Computed values

[r2SCAN+rVV10] CuFe3O5 (space group C2/m): net moment = 0.00 μB/atom
[r2SCAN+rVV10] KScSn2S6 (space group C2/m): net moment = 0.00 μB/atom
[r2SCAN+U+rVV10] BaVCl3 (space group P21/m): volume = 25.2 Å³/atom
[r2SCAN meta-GGA] calcium acetylide (space group I4/mmm): net moment = 0.00 μB/atom
[DFT (PBE)] RbGd2AsS2 (space group P63/mmc): density = 5.36 g/cm³, cohesive energy = 4.58 eV/atom
[r2SCAN+U] Ba2FeF6 (space group I4/mmm): net moment = 0.00 μB/atom
[r2SCAN meta-GGA] thortveitite-type manganous pyrophosphate: density = 3.74 g/cm³, cohesive energy = 5.35 eV/atom; vs experiment: density = 3.707 g/cm³ (298 K)
[DFT (PBE)] Be2Au2Cr3O12 (space group C2): net moment = 0.00 μB/atom
[r2SCAN+rVV10] BaGa2Ge2O8 (space group C2/c): energy of formation = -2.23 eV/atom
[r2SCAN with independent particles and HSE06's gap] Lu3GaO6 (space group Cmc2_1), gap: HSE06, wavelength: 589, thickness: 500: electronic permittivity by independent particles = 3.76
[DFT (PBE)] ordered Hg0.5Zn0.5Te (space group Pmc2_1): energy of formation = -0.31 eV/atom
[r2SCAN meta-GGA] barium copper sulfur fluoride (space group Cmcm): electronic permittivity by r2SCAN = 4.69